Calculated properties

bixbyite In2O3 [Ia-3], C on O's site, net spin 1 μB at charge +5 and 0 μB at charge +4, in a metastable form at charge +4 by HISS (remark: it has rearranged away from the named sites; one charge is never the lowest (negative U); the same atoms are lower as another defect; an unsure charge correction; the host also self-traps holes; from an extrapolated curve; such barriers missed their lab check, and real ones can be far lower) => Marcus capture barrier (hole capture at charge +4) 0.46 eV
GeSe2 (amorphous), reaction Ge-Se + H2O → Ge-OH + H-Se of one molecule with one Ge-Se bond, at one 2.4 Å bond picked for a low product, with the attacked Ge bonded to 4 Se, and the leaving Se to 1 Se and 1 Ge at an angle of 108° to the bond by r2SCAN+rVV10 (remark: a learned potential made the glass) => zero-point correction to the energy of the molecule beside the bond before it reacts (relative to the free gas and the empty glass) 0.06 eV, zero-point correction to the reaction energy (from the free gas and the empty glass) -0.01 eV
gaseous Ta(CH2SiMe3)Cl4, name: tetrachloro(trimethylsilylmethyl)tantalum by r2SCAN-D4//ωB97X-D3(BJ) (remark: not checked against measurements) => vertical ionization energy 9.65 eV, vertical electron affinity 1.74 eV, adiabatic electron affinity 2.01 eV, anion vertical detachment energy 2.27 eV
HfSiO4 [I41/amd, no. 141], Si_Hf–Si_Hf complex, charge -1, spin 1/2, about C1 symmetry, nucleus: Si with 4 O at 1.60 to 1.68 Å, part of the defect, 2.89 Å from the atom with the most spin by DD-PBE0 on HSE06 geometries (remark: this charge is never the stable one; the isotropic part lacks core polarization) => isotropic ²⁹Si hyperfine coupling a 7.50 MHz, axial ²⁹Si hyperfine coupling b (A∥ = a + 2b) -1.79 MHz
near-interface As dangling-bond trap with Al, Ga and In back bonds (one of each) for Al2O3 on As-terminated In0.5Ga0.5As(001), 1.1 Å into the In0.5Ga0.5As from interface 1, the upper As-terminated (001) face of In0.5Ga0.5As against Al2O3, total charge 0, reaction: among the atoms of As-H + HF, a step that breaks As-H, Al-O and F-H and forms As-As, O-Al, O-Al, Al-O, Al-O and H-H by r2SCAN+rVV10 (remark: one path at one site in one model; a more direct path may be much lower; an end point may not be fully relaxed; may include a change elsewhere in the stack; not checked against measurements) => forward barrier 0.03 eV, reverse barrier 1.53 eV
polar Pca2₁ phase of ZrO2 with 6.25 cat.% Zn and 6.25 cat.% W, zero stress, single Zr28Zn2W2O64 SQS cell, homogeneous polarization switching with polar and spacer layers interchanged by DFT-PBEsol (remark: not checked against measurements) => energy of the reversed state relative to the start, with the dopants left in place 7.6 meV per formula unit, spontaneous polarization (half the charge switched along c) 52.9 μC/cm²
the gas-phase protolysis AlH(CH3)2 + (CH3)2NNH2 → AlH(CH3N(CH3)NH)(CH3) + CH4 by ωB97M-V//ωB97X-D3(BJ) => reaction enthalpy at 298 K -111.3 kJ/mol, Gibbs energy of reaction at 100 °C and 1 bar -93.7 kJ/mol, Gibbs energy of reaction at 200 °C and 1 bar -89.3 kJ/mol, Gibbs energy of reaction at 300 °C and 1 bar -84.9 kJ/mol, Gibbs energy of reaction at 400 °C and 1 bar -80.6 kJ/mol
CH3OH adsorbed on θ-CuAl2(101) (Al/Cu-terminated) by rev-vdW-DF2 (remark: this method missed its lab check) => adsorption energy (negative if bound) -0.74 eV, formation energy (against CH4(g), H2O(g) and H2(g)) 0.44 eV
amorphous In-Ga-Zn oxide (In:Ga:Zn = 1:2:1), O atom (bonded to 1 In, 2 Ga and 1 Zn; 3.71 Å from the defect) at an O vacancy with one H 3.9 Å away (charge -1; as H on metal; the missing O was bonded to 1 In, 2 Ga and 1 Zn; the metals nearest to the vacant site are Ga at 1.8 Å, In at 2.0 Å, In at 2.2 Å, Zn at 2.5 Å and In at 3.2 Å) by LAK on r2SCAN geometries (remark: such values missed their lab check; a learned potential made the glass; the structure isn't a minimum in HSE06; metals trap two of the electrons, and in HSE06 such forms are almost never as stable as charge +1) => quadrupole coupling C_Q of ¹⁷O 4.04 MHz
gaseous BMe(OEt), name: ethoxo(methyl)boron by G0W0@ωB97X-D3(BJ)//ωB97X-D3(BJ) (remark: not checked against measurements) => binding energy of occupied level 1 (counted from the highest, with levels of like energy grouped) 7.5 eV, binding energy of occupied level 2 (counted from the highest, with levels of like energy grouped) 11.8 eV, binding energy of occupied level 3 (counted from the highest, with levels of like energy grouped) 12.3 eV, binding energy of occupied level 4 (counted from the highest, with levels of like energy grouped) 12.5 eV, binding energy of occupied level 5 (counted from the highest, with levels of like energy grouped) 12.8 eV, binding energy of occupied level 6 (counted from the highest, with levels of like energy grouped) 13.1 eV
clean (0001) surface of hexagonal La2O3, O atom (bonded to Mo, and to La of the surface; one of 2 alike) of intact adsorbed MoO2Cl2, 0.83 nm⁻² coverage by r2SCAN+rVV10 => bond length O-Mo 1.72 Å, bond length O-La (to the surface) 2.61 Å, height above the adsorbate-free surface's top heavy atom 2.0 Å
the reaction HCOOH* → HCOO* + H* on Mo(110) precovered with 2.3 (EtCp) per nm², 1.75 nm² cell by rev-vdW-DF2 (remark: not checked against measurements) => reaction energy (each species adsorbed separately) -1.29 eV
dissociation of adsorbed HCHO into adsorbed CH2 and O on PF3-precovered Ir(111) (2.9 PF3 per nm²), simulation cell of 1.03 nm² in the surface plane by RPBE//rev-vdW-DF2 (remark: an adsorbed state may be short-lived) => reverse activation barrier from the separately adsorbed products 1.13 eV
bare Al(111), surface Al atom (bonded to 9 Al, and to N of the adsorbate; 0.1 Å above the adsorbate-free surface's top heavy atom; one of 2 alike) beside the adsorbed product of the step NH3 → NH2* + H* (NH3 dissociates at a bond to H), coverage 0.91 per nm² by r2SCAN ΔSCF on r2SCAN+rVV10 geometries (remark: its lab check passed, but had no case like this; the product may have lower forms) => core-level Al 2p3/2 binding energy (from the Fermi level, calibrated to one measured line) 73.05 eV, core-level Al 2p3/2 binding-energy shift (relative to the substrate's own line) 0.40 eV, initial-state part of the Al 2p3/2 shift (relative to the substrate's own line) 0.36 eV, final-state (screening) part of the Al 2p3/2 shift (relative to the substrate's own line) 0.04 eV
clean rutile TiO2(110), ordered monolayer of the carboxylic acid C7HF5O2 (R-COOH → RCOO* + H*, R = pentafluorophenyl, H* on a surface anion), molecules packed at 2.09 per nm², 2 to a cell by rev-vdW-DF2 (remark: sensitive to the slab's thickness) => mean number of bonds to the surface 2 per molecule, mean bond length from the molecule's O to the surface's Ti 2.07 Å
diamond cubic Si [Fd-3m, no. 227], Cr_i–Zn_Si complex, total spin moment of 3 μB in the +1 charge state and 4 μB in the 0 charge state by HISS (remark: such values missed their lab check) => emission width at 0 K (electron capture at charge +1) 0.12 eV, emission width at 0 K (hole capture at charge 0) 0.12 eV
the gas-phase oxidative addition Pt(CH3)2(CO)2 + SiH2Cl2 → Pt(SiH2Cl)(CH3)2Cl(CO)2 by transition-state theory with Eckart tunneling on PBE0-D3(BJ)//ωB97X-D3(BJ) (remark: the same calculation in ωB97M-V missed its lab check on rates; part of the path wasn't followed, so the barrier may be higher; may be far slower at low pressure) => log10 of the rate constant in cm³ molecule⁻¹ s⁻¹ (100 °C, high-pressure limit) -37.2, log10 of the rate constant in cm³ molecule⁻¹ s⁻¹ (200 °C, high-pressure limit) -32.6, log10 of the rate constant in cm³ molecule⁻¹ s⁻¹ (300 °C, high-pressure limit) -29.5, log10 of the rate constant in cm³ molecule⁻¹ s⁻¹ (400 °C, high-pressure limit) -27.4
Hf2Si2O5N2 (amorphous), reaction Si-O + H2 → Si-H + H-O of one molecule with one Si-O bond, at one 1.63 Å bond picked for a low product, with the attacked Si bonded to 1 O and 3 N, and the leaving O to 1 Si and 2 Hf at angles of 123° and 126° to the bond, at the transition state by r2SCAN+rVV10 (remark: a learned potential made the glass; the highest of 2 saddles; a higher saddle may lie on the way) => Bader charge of the attacked Si 3.00 e, Bader charge of the leaving O -1.30 e, Bader charge of the molecule's attacking H -0.71 e, Bader charge of the transferred H 0.58 e
Al7BN8 [Cm, no. 8], C_i center, ordered phase of the alloy by DFT (r2SCAN) => distance from the C atom to its nearest neighbour, N (charge +1) 1.27 Å
hydroxylated bixbyite Y2O3(111) surface with 3.1 bridging OH groups per nm², Al atom (in C2H6Al; bonded to 2 C, and to 2 O of the surface) of the adsorbed product of the step O-H* + AlMe3 → O-AlMe2* + CH4, 0.52 nm⁻² coverage by PBEsol ΔSCF on r2SCAN+rVV10 geometries (remark: its lab check passed, but had no case like this; its calibration, in a metal, may not carry over; the product may have lower forms) => core-level Al 2p3/2 binding energy (from the vacuum level of the adsorbate-free surface, calibrated to one measured line) 76.52 eV
theta-Al2O3, Mg_Al–Hf_Al complex, ground-state configuration in each charge state by hybrid DFT (HSE06) (remark: the supercell may bias an open shell's anisotropy; not checked against measurements) => change in formation energy at a hydrostatic volume change of -1.5% (charge -1, Fermi level at the valence band top) 329 meV, change in formation energy at a hydrostatic volume change of +1.5% (charge -1, Fermi level at the valence band top) -325 meV, change in formation energy at -2% biaxial strain in the (001) plane (charge -1, Fermi level at the valence band top) 792 meV, change in formation energy at +2% biaxial strain in the (001) plane (charge -1, Fermi level at the valence band top) -811 meV, change in formation energy at -1% strain under uniaxial stress along [100] (charge -1, Fermi level at the valence band top) 98 meV, change in formation energy at +1% strain under uniaxial stress along [100] (charge -1, Fermi level at the valence band top) -97 meV
HfO2 [Pca21], C on O's site next to Ta on Hf's site, in its lowest form at each charge by DD-r2SCAN (remark: not checked against measurements) => lowest principal value of the elastic dipole (positive if it expands the crystal) (charge -3, Fermi level at the valence band top) 8.7 eV, middle principal value of the elastic dipole (positive if it expands the crystal) (charge -3, Fermi level at the valence band top) 12.7 eV, highest principal value of the elastic dipole (positive if it expands the crystal) (charge -3, Fermi level at the valence band top) 25.7 eV
a bilayer of BiTeBr (Te-Bi-Br from the bottom) in AbC CbA stacking, sites lettered from the bottom, anions in capitals by rev-vdW-DF2 (remark: not checked against measurements) => electrostatic potential step (vacuum above minus below) -1541.2 mV
homogeneous gas-phase protolytic reaction between TiFI3 and HF producing TiF2I2 and HI by PW6B95-D3(BJ)//ωB97X-D3(BJ) (remark: the same calculation in ωB97M-V missed its lab check on transition metals' reaction enthalpies) => reaction enthalpy at 298 K -27.9 kJ/mol
the first transition state in the aqueous cleavage of the Si-O bond of Si(OH)3-OH by H3PO4, no further explicit waters, etchant at 1 mol/L, associative path; at this point: Si-O forms and H transfer by ωB97M-V/SMD//B3LYP-D4 => Si-O Wiberg bond order (bond to the leaving group) 0.65, intrinsic atomic orbital charge on the central Si 1.91 e, intrinsic atomic orbital charge on the leaving O -0.95 e, Si-O Wiberg bond order (forming bond) 0.39
InGaZnO4 (amorphous), reaction In-O + H2S → In-SH + H-O of one molecule with one In-O bond, after reaction at a representative 2.12 Å In–O bond, attacked In with 5 O neighbours, leaving O with 4 In at 90°, 99°, 117° to the bond by r2SCAN+rVV10 (remark: a learned potential made the glass; other bonds change too; the attacked bond doesn't fully break) => distance from the attacked In to the leaving O 2.36 Å, distance from the attacked In to the molecule's S 2.90 Å, distance from the molecule's S to the transferred H 4.05 Å, distance from the leaving O to the transferred H 0.98 Å
the aqueous cleavage of the Si-N bond of SiF3-N(SiH3)2 (a cluster model of silicon nitride) by water, 1 further explicit water, in pure water, associative path by ωB97M-V/SMD//B3LYP-D4 (remark: this method missed its lab check; the vibrations don't confirm a saddle) => electronic energy of the first transition state relative to the separated reactants (Si-O forms) -18.1 kJ/mol
the reaction CH3CH2CH2CH3* → CH3CH2CH2CH2* + H* on Al-terminated Ni2Al3(10-11) by rev-vdW-DF2 (remark: not checked against measurements) => reaction energy (each species adsorbed separately) -0.38 eV
monoclinic ZrO2, Cl_O–C_O complex, charge -2, spin 1/2, on the O site with 4 Zr at a mean 2.21 Å and the O site with 3 Zr at a mean 2.09 Å, about C1 symmetry, nucleus: Zr with 7 O at 2.06 to 2.29 Å, 5.55 Å from the atom with the most spin by hybrid DFT (HSE06) (remark: not checked against measurements) => quadrupole coupling eQVzz/h of ⁹¹Zr -25.3 MHz, field-gradient asymmetry η 0.36
Ni3Sn4 [C2/m, no. 12], Ni3Sn4-type structure, axes b < c < a, β = 105°, in shear on (001) along [010], other stresses relaxed by DFT (r2SCAN) => volume change (at 1.4% shear strain) 0.0 %, volume change (at 3.5% shear strain) 0.1 %, volume change (at 7% shear strain) 0.3 %, volume change (at 10.5% shear strain) 0.7 %, volume change (at 14% shear strain) 1.3 %, volume change (at 16.3% shear strain) 1.7 %
4H-SiC, Be_C center, 4H polytype, charge +3, spin 1/2, on the quasi-cubic site of C, about C1 symmetry, nucleus: Be with 3 C at 1.83 to 1.84 Å and 6 Si at 2.24 to 2.37 Å, part of the defect, 3.9 Å from the atom with the most spin by DD-PBE0 on HSE06 geometries => isotropic ⁹Be hyperfine coupling a -12.0 MHz, axial ⁹Be hyperfine coupling b (A∥ = a + 2b) -1.67 MHz, quadrupole coupling eQVzz/h of ⁹Be -0.25 MHz, net spin on the atom (in its Voronoi cell) 0.099 electrons
Ta-for-Si substitution at the Si-terminated CoSi2(111)/N-terminated TaN(0001) (WC-type) CSL interface, area per solute 0.86 nm², supercell with 7:12 surface cells, rotation angle 10.9°, in-plane strains in TaN of -2.2% and -2.2% by DFT-PBEsol (remark: the same calculation in r2SCAN missed its lab check; an idealized interface, with no sites tried inside the TaN; a lower structure may exist; the clean interface may be only metastable; the conductor would break within itself first; the fracture surfaces are metastable) => Rice-Wang change in the work of separation per solute atom (negative if embrittling) (solute on the CoSi2 fracture surface) 1.29 eV